Computed values

Cs4Bi3Cl3 (Cm); SCAN (remark: doubtful); density of states within about 0.4 eV of the Fermi level 0.552 states/eV per atom